{"formula": "Zr4AuZn3", "sg": "P4/mmm", "xc": "PET-OMat-S (machine-learned potential)", "remark": "without LO-TO splitting", "highest phonon wavenumber at q = 0 (without LO–TO splitting) [cm⁻¹]": 184}
{"formula": "Ba₄RhAsBrCl", "sg": "P2/m, no. 10", "xc": "LDA (VWN)", "calculated band gap E_g [eV]": 0.84}